Computed values

KNi2CrO6 (P-31m) by PET-OMat, harmonic (on a structure that the potential relaxed and DFT didn't) → lowest zone-center optical phonon frequency (MLIP, imaginary shown as negative) -101 cm-1, MLIP highest zone-center phonon frequency without the non-analytical correction 599 cm-1, lowest phonon frequency at cell-doubling wavevectors from a machine-learning potential (negative if imaginary) -111 cm-1, largest imaginary phonon frequency from a machine-learning potential (given as negative, 0 if none) -111 cm-1, highest phonon frequency from a machine-learned interatomic potential 613 cm-1
thallium tantalum selenide (Tl₃TaSe₄) (I4̄3m), element: Tl by a learned potential, harmonic, on a structure that the potential relaxed and DFT didn't → lowest zone-center optical phonon frequency (MLIP, imaginary shown as negative) 28 cm-1, MLIP highest zone-center phonon frequency without the non-analytical correction 276 cm-1, lowest phonon frequency at cell-doubling wavevectors from a machine-learning potential (negative if imaginary) 11 cm-1, largest imaginary phonon frequency from a machine-learning potential (given as negative, 0 if none) 0 cm-1, highest phonon frequency from a machine-learned interatomic potential 286 cm-1, average vibrational frequency calculated with a machine-learned force field 96 cm-1
CuNaSe (P4/nmm), element: Cu by PET-MAD, harmonic (on a structure that the potential relaxed and DFT didn't) → lowest zone-center optical phonon frequency (MLIP, imaginary shown as negative) 66 cm-1, MLIP highest zone-center phonon frequency without the non-analytical correction 184 cm-1, lowest phonon frequency at cell-doubling wavevectors from a machine-learning potential (negative if imaginary) 33 cm-1, largest imaginary phonon frequency from a machine-learning potential (given as negative, 0 if none) 0 cm-1, highest phonon frequency from a machine-learned interatomic potential 207 cm-1, average vibrational frequency calculated with a machine-learned force field 127 cm-1
PtYSi (P6̄m2) by a learned potential, harmonic, on a structure that the potential relaxed and DFT didn't → lowest zone-center optical phonon frequency (MLIP, imaginary shown as negative) -34 cm-1, MLIP highest zone-center phonon frequency without the non-analytical correction 372 cm-1, lowest phonon frequency at cell-doubling wavevectors from a machine-learning potential (negative if imaginary) 24 cm-1, largest imaginary phonon frequency from a machine-learning potential (given as negative, 0 if none) -34 cm-1, highest phonon frequency from a machine-learned interatomic potential 372 cm-1
zirconium(III) chloride (ZrCl₃) (Pnma) by PET-OMat, harmonic (on a structure that the potential relaxed and DFT didn't) → lowest zone-center optical phonon frequency (MLIP, imaginary shown as negative) 8 cm-1, MLIP highest zone-center phonon frequency without the non-analytical correction 335 cm-1, lowest phonon frequency at cell-doubling wavevectors from a machine-learning potential (negative if imaginary) 5 cm-1, largest imaginary phonon frequency from a machine-learning potential (given as negative, 0 if none) 0 cm-1, highest phonon frequency from a machine-learned interatomic potential 335 cm-1, average vibrational frequency calculated with a machine-learned force field 158 cm-1
MgSr₂Ge₂O₇ (P4̄2₁m) by a learned potential, harmonic, on a structure that the potential relaxed and DFT didn't → lowest zone-center optical phonon frequency (MLIP, imaginary shown as negative) 67 cm-1, MLIP highest zone-center phonon frequency without the non-analytical correction 890 cm-1, lowest phonon frequency at cell-doubling wavevectors from a machine-learning potential (negative if imaginary) 43 cm-1, largest imaginary phonon frequency from a machine-learning potential (given as negative, 0 if none) 0 cm-1, highest phonon frequency from a machine-learned interatomic potential 901 cm-1, average vibrational frequency calculated with a machine-learned force field 369 cm-1
double perovskite RuCrSr₂O₆ (Fm3̄m) by PET-OMat, harmonic (on a structure that the potential relaxed and DFT didn't) → lowest zone-center optical phonon frequency (MLIP, imaginary shown as negative) -122 cm-1, MLIP highest zone-center phonon frequency without the non-analytical correction 790 cm-1, lowest phonon frequency at cell-doubling wavevectors from a machine-learning potential (negative if imaginary) -102 cm-1, largest imaginary phonon frequency from a machine-learning potential (given as negative, 0 if none) -122 cm-1, highest phonon frequency from a machine-learned interatomic potential 790 cm-1, MLIP frequency of the octahedral tilting mode (imaginary modes shown as negative) -122 cm-1
trititanium tetranitride (Ti₃N₄) (C2/m) by a learned potential, harmonic, on a structure that the potential relaxed and DFT didn't → lowest zone-center optical phonon frequency (MLIP, imaginary shown as negative) 136 cm-1, MLIP highest zone-center phonon frequency without the non-analytical correction 790 cm-1, lowest phonon frequency at cell-doubling wavevectors from a machine-learning potential (negative if imaginary) 89 cm-1, largest imaginary phonon frequency from a machine-learning potential (given as negative, 0 if none) 0 cm-1, highest phonon frequency from a machine-learned interatomic potential 825 cm-1, average vibrational frequency calculated with a machine-learned force field 424 cm-1
GaPb₂Cl₇ (Pmn2₁) by a learned potential, harmonic, on a structure that the potential relaxed and DFT didn't → lowest zone-center optical phonon frequency (MLIP, imaginary shown as negative) 23 cm-1, MLIP highest zone-center phonon frequency without the non-analytical correction 396 cm-1, lowest phonon frequency at cell-doubling wavevectors from a machine-learning potential (negative if imaginary) 16 cm-1, largest imaginary phonon frequency from a machine-learning potential (given as negative, 0 if none) 0 cm-1, highest phonon frequency from a machine-learned interatomic potential 401 cm-1, average vibrational frequency calculated with a machine-learned force field 142 cm-1
Al₂AgLiS₄ (Pc) by PET-MAD, harmonic (on a structure that the potential relaxed and DFT didn't) → lowest zone-center optical phonon frequency (MLIP, imaginary shown as negative) 43 cm-1, MLIP highest zone-center phonon frequency without the non-analytical correction 460 cm-1, lowest phonon frequency at cell-doubling wavevectors from a machine-learning potential (negative if imaginary) 41 cm-1, largest imaginary phonon frequency from a machine-learning potential (given as negative, 0 if none) 0 cm-1, highest phonon frequency from a machine-learned interatomic potential 493 cm-1, average vibrational frequency calculated with a machine-learned force field 255 cm-1
Li₄KBr₅ (P2₁) by a learned potential, harmonic, on a structure that the potential relaxed and DFT didn't → lowest zone-center optical phonon frequency (MLIP, imaginary shown as negative) 24 cm-1, MLIP highest zone-center phonon frequency without the non-analytical correction 363 cm-1, lowest phonon frequency at cell-doubling wavevectors from a machine-learning potential (negative if imaginary) 11 cm-1, largest imaginary phonon frequency from a machine-learning potential (given as negative, 0 if none) 0 cm-1, highest phonon frequency from a machine-learned interatomic potential 379 cm-1, average vibrational frequency calculated with a machine-learned force field 174 cm-1
Nb₄Ti (I4/m) by PET-MAD, harmonic (on a structure that the potential relaxed and DFT didn't) → lowest zone-center optical phonon frequency (MLIP, imaginary shown as negative) 124 cm-1, MLIP highest zone-center phonon frequency without the non-analytical correction 200 cm-1, lowest phonon frequency at cell-doubling wavevectors from a machine-learning potential (negative if imaginary) 58 cm-1, largest imaginary phonon frequency from a machine-learning potential (given as negative, 0 if none) 0 cm-1, highest phonon frequency from a machine-learned interatomic potential 213 cm-1, average vibrational frequency calculated with a machine-learned force field 142 cm-1
Ba7Fe2O10 (I4/mmm) by PET-OMat, harmonic, on a structure that the potential relaxed and DFT didn't → lowest zone-center optical phonon frequency (MLIP, imaginary shown as negative) 31 cm-1, MLIP highest zone-center phonon frequency without the non-analytical correction 583 cm-1, lowest phonon frequency at cell-doubling wavevectors from a machine-learning potential (negative if imaginary) 18 cm-1, largest imaginary phonon frequency from a machine-learning potential (given as negative, 0 if none) 0 cm-1, highest phonon frequency from a machine-learned interatomic potential 627 cm-1, average vibrational frequency calculated with a machine-learned force field 208 cm-1
Nb₂ZrTe₆ (P3̄1m) by PET-OMat, harmonic (on a structure that the potential relaxed and DFT didn't) → lowest zone-center optical phonon frequency (MLIP, imaginary shown as negative) 73 cm-1, MLIP highest zone-center phonon frequency without the non-analytical correction 242 cm-1, lowest phonon frequency at cell-doubling wavevectors from a machine-learning potential (negative if imaginary) 15 cm-1, largest imaginary phonon frequency from a machine-learning potential (given as negative, 0 if none) 0 cm-1, highest phonon frequency from a machine-learned interatomic potential 246 cm-1, average vibrational frequency calculated with a machine-learned force field 120 cm-1
YCrO3 (Pnma), element: Cr by PET-OMat, harmonic (on a structure that the potential relaxed and DFT didn't) → lowest zone-center optical phonon frequency (MLIP, imaginary shown as negative) 107 cm-1, MLIP highest zone-center phonon frequency without the non-analytical correction 645 cm-1, lowest phonon frequency at cell-doubling wavevectors from a machine-learning potential (negative if imaginary) 81 cm-1, largest imaginary phonon frequency from a machine-learning potential (given as negative, 0 if none) 0 cm-1, highest phonon frequency from a machine-learned interatomic potential 672 cm-1, average vibrational frequency calculated with a machine-learned force field 353 cm-1
Cu4Ni5O9 (C2/m) by PET-OMat, harmonic, on a structure that the potential relaxed and DFT didn't → lowest zone-center optical phonon frequency (MLIP, imaginary shown as negative) 29 cm-1, MLIP highest zone-center phonon frequency without the non-analytical correction 538 cm-1, lowest phonon frequency at cell-doubling wavevectors from a machine-learning potential (negative if imaginary) 15 cm-1, largest imaginary phonon frequency from a machine-learning potential (given as negative, 0 if none) 0 cm-1, highest phonon frequency from a machine-learned interatomic potential 549 cm-1, average vibrational frequency calculated with a machine-learned force field 300 cm-1
Ir₂Sr₃O₉ (R3̄m) by PET-OMat, harmonic, on a structure that the potential relaxed and DFT didn't → lowest zone-center optical phonon frequency (MLIP, imaginary shown as negative) -133 cm-1, MLIP highest zone-center phonon frequency without the non-analytical correction 737 cm-1, lowest phonon frequency at cell-doubling wavevectors from a machine-learning potential (negative if imaginary) -122 cm-1, largest imaginary phonon frequency from a machine-learning potential (given as negative, 0 if none) -133 cm-1, highest phonon frequency from a machine-learned interatomic potential 741 cm-1
Ag₂P₃ (C2/m) by PET-MAD, harmonic (on a structure that the potential relaxed and DFT didn't) → lowest zone-center optical phonon frequency (MLIP, imaginary shown as negative) 36 cm-1, MLIP highest zone-center phonon frequency without the non-analytical correction 440 cm-1, lowest phonon frequency at cell-doubling wavevectors from a machine-learning potential (negative if imaginary) -16 cm-1, largest imaginary phonon frequency from a machine-learning potential (given as negative, 0 if none) -16 cm-1, highest phonon frequency from a machine-learned interatomic potential 447 cm-1
K3U4O12 (P4mm) by PET-OMat, harmonic, on a structure that the potential relaxed and DFT didn't → lowest zone-center optical phonon frequency (MLIP, imaginary shown as negative) 39 cm-1, MLIP highest zone-center phonon frequency without the non-analytical correction 582 cm-1, lowest phonon frequency at cell-doubling wavevectors from a machine-learning potential (negative if imaginary) -28 cm-1, largest imaginary phonon frequency from a machine-learning potential (given as negative, 0 if none) -28 cm-1, highest phonon frequency from a machine-learned interatomic potential 785 cm-1
Ba₂B₇O₈N₃ (C2) by PET-MAD, harmonic (on a structure that the potential relaxed and DFT didn't) → lowest zone-center optical phonon frequency (MLIP, imaginary shown as negative) 28 cm-1, MLIP highest zone-center phonon frequency without the non-analytical correction 1538 cm-1, lowest phonon frequency at cell-doubling wavevectors from a machine-learning potential (negative if imaginary) 14 cm-1, largest imaginary phonon frequency from a machine-learning potential (given as negative, 0 if none) 0 cm-1, highest phonon frequency from a machine-learned interatomic potential 1538 cm-1, average vibrational frequency calculated with a machine-learned force field 624 cm-1
Gd₃RbO₄F₂ (P3̄) by a learned potential, harmonic, on a structure that the potential relaxed and DFT didn't → lowest zone-center optical phonon frequency (MLIP, imaginary shown as negative) -53 cm-1, MLIP highest zone-center phonon frequency without the non-analytical correction 619 cm-1, lowest phonon frequency at cell-doubling wavevectors from a machine-learning potential (negative if imaginary) -48 cm-1, largest imaginary phonon frequency from a machine-learning potential (given as negative, 0 if none) -53 cm-1, highest phonon frequency from a machine-learned interatomic potential 620 cm-1
HgLa₃N (Imma) by PET-MAD, harmonic (on a structure that the potential relaxed and DFT didn't) → lowest zone-center optical phonon frequency (MLIP, imaginary shown as negative) 16 cm-1, MLIP highest zone-center phonon frequency without the non-analytical correction 336 cm-1, lowest phonon frequency at cell-doubling wavevectors from a machine-learning potential (negative if imaginary) 20 cm-1, largest imaginary phonon frequency from a machine-learning potential (given as negative, 0 if none) 0 cm-1, highest phonon frequency from a machine-learned interatomic potential 346 cm-1, average vibrational frequency calculated with a machine-learned force field 116 cm-1
Ta₂PdS₆ (C2/m) by PET-MAD, harmonic (on a structure that the potential relaxed and DFT didn't) → lowest zone-center optical phonon frequency (MLIP, imaginary shown as negative) 62 cm-1, MLIP highest zone-center phonon frequency without the non-analytical correction 385 cm-1, lowest phonon frequency at cell-doubling wavevectors from a machine-learning potential (negative if imaginary) 6 cm-1, largest imaginary phonon frequency from a machine-learning potential (given as negative, 0 if none) 0 cm-1, highest phonon frequency from a machine-learned interatomic potential 388 cm-1, average vibrational frequency calculated with a machine-learned force field 231 cm-1
CoNaF₃ (R3) by a learned potential, harmonic, on a structure that the potential relaxed and DFT didn't → lowest zone-center optical phonon frequency (MLIP, imaginary shown as negative) 27 cm-1, MLIP highest zone-center phonon frequency without the non-analytical correction 505 cm-1, lowest phonon frequency at cell-doubling wavevectors from a machine-learning potential (negative if imaginary) 29 cm-1, largest imaginary phonon frequency from a machine-learning potential (given as negative, 0 if none) 0 cm-1, highest phonon frequency from a machine-learned interatomic potential 540 cm-1, average vibrational frequency calculated with a machine-learned force field 240 cm-1